Simulation summary

IrSi (Pnma), dissolved W, rich limits set by the pure elements or spontaneous vacancies, ignoring other compounds; RPBE on r2SCAN geometries (remark: the same calculation in r2SCAN missed its lab check; this route is in doubt); activation energy for Ir-vacancy-mediated diffusion at equilibrium under Ir-rich conditions, referenced to the most stable site: 5.24 eV; equilibrium Ea for Ir-vacancy-assisted diffusion from the ground-state site, Si-rich: 3.22 eV
Ru1 Ti1 (#221), vacancy-mediated migration of Cd, replacing titanium, with a titanium-site vacancy as its partner; PBEsol on r2SCAN geometries (remark: not checked against measurements; an upper bound; activation energies built on it missed their lab check); activation energy for migration in three dimensions: 2.58 eV; peak energy of the highest impurity–vacancy exchange step, measured from the most strongly bound impurity–vacancy pair: 2.33 eV
C1 Si1 (#186), P substituting for C at an a-type threading edge dislocation (TED), 4H crystal, dislocation running along [0001], b = 1/3⟨11-20⟩, plane of glide (1-100), energetically preferred core of those found, line coverage of one defect per 10.1 Å; r2SCAN meta-GGA (remark: not checked against measurements); charge transition level ε(+1/0) at the dislocation core, relative to the bulk VBM: 0.89 eV
SiI2CH3(ads) → CH3(ads) + SiI2(ads) on Mo/Si-terminated t-MoSi2(110); RPBE//rev-vdW-DF2 (remark: not checked against measurements); ΔE_rxn (species adsorbed separately): 0.98 eV
oxidation of the Si–H bond in the silicon cluster model Si(SiH3)3–H by aqueous H2O2, multistep oxidation, 1 extra explicit water, 1 M etchant; DLPNO-CCSD(T)/CBS//B3LYP-D4 plus ωB97M-V/SMD solvation (remark: this method missed its lab check; the change with temperature is unreliable); common logarithm of the transition-state theory (TST) rate per bond per second in 1 molar etchant at 80 °C: -13.0
Al3 In1 P4 (#215), Sb on the In site, alloy with an ordered atomic arrangement; HSE06 hybrid DFT (remark: a charge may not be stable; the host's gap may be too narrow); E(0/-1) - E_VBM: 2.32 eV; E_CBM - E(0/-1): 0.08 eV
near-interfacial O_i defect in a heterostructure of a-Al2O3 on bixbyite In2O3(001), 2.7 Å into the amorphous Al2O3 from interface 2, bonded to 1 Al + 1 In + 1 O at charge +2, bonded to 3 Al at charge -2; HSE06 hybrid DFT (remark: one site in one model; one charge is only metastable; the defect moves or rebonds away from this site; not converged with the cell's size; its depth differs with its charge; this method missed its lab check); ε(0/-2) relative to the valence band maximum of bixbyite In2O3: 2.75 eV; transition level below conduction band of bixbyite In2O3 (0/-2): -0.15 eV; Et − Ev (0/-2), a-Al2O3: 2.40 eV; trap depth below the conduction band of amorphous Al2O3, 0/-2 transition: 3.04 eV; ε(-1/-2) relative to the valence band maximum of bixbyite In2O3: 2.64 eV; transition level below conduction band of bixbyite In2O3 (-1/-2): -0.04 eV
Mo monomer on Al(111) with a quarter of the first-layer atoms replaced by Mn; DFT (PBEsol) (remark: the same calculation in r2SCAN+rVV10 missed its lab check on metal adatoms; the adatom is metastable, as it's lower once it enters or rearranges the surface; the adatom is partly embedded, or the surface buckles under it; the added element's arrangement is assumed); energy of adsorption from the free atom (negative for stable adsorption): -5.899 eV
AlH2Cl adsorbed on Al-terminated D023-ZrAl3(110); detailed balance with unit sticking on rev-vdW-DF2 (remark: this method missed its lab check on binding energies); log10 of the rate constant for desorption in s⁻¹ at 200 °C: -5.1; log10 of the rate constant for desorption in s⁻¹ at 300 °C: -1.3; log10 of the rate constant for desorption in s⁻¹ at 400 °C: 1.4
amorphous Hf2Si2O5N2, reaction Si-O + NH3 → Si-NH2 + H-O of one molecule with one Si-O bond, at one 1.59 Å bond picked as typical, with the attacked Si bonded to 4 O, and the leaving O to 1 Si and 1 Hf at an angle of 129° to the bond; rev-vdW-DF2 on r2SCAN+rVV10 geometries (remark: barely checked against measurements; a learned potential made the glass; other bonds change too; probably about 0.2 eV too low, to judge by coupled cluster on molecules; the search is unsure in glasses with a metal; the highest of 2 saddles; includes the molecule's move from another atom, where it may react more easily; a higher saddle may lie on the way); ETS − E(lowest state of the molecule beside the bond): 1.59 eV
gaseous Hf(CH3)2Cp(OH); ωB97X-D3(BJ); magnitude of the dipole moment: 2.06 D
amorphous In-Zn oxide (In:Zn = 5:1), O atom (neighbours Zn at 2.00 Å (which has 4 O), In at 2.03 Å (5 O), In at 2.23 Å (6 O), In at 2.39 Å (6 O); 2.11 Å from the defect) at an O vacancy (charge +2; the missing O was bonded to 4 In; nearest metals In at 1.8 Å, In at 2.4 Å, In at 2.9 Å, In at 3.0 Å and Zn at 3.2 Å), 1 eV broadening, energy scale calibrated to ZnO's measured peak; LAK with a full core hole on r2SCAN geometries (remark: not checked against measurements; a learned potential made the glass); O K-edge XANES peak height (absolute cross section, peak 1 of 2): 0.99 Mb; absolute height of the 2nd of 2 peaks in the oxygen K-edge absorption spectrum: 0.67 Mb